{"compound": "AlFO4Sr3", "space_group": "I4/mcm", "method": "r²SCAN", "volume [Å³ per atom]": 14.1}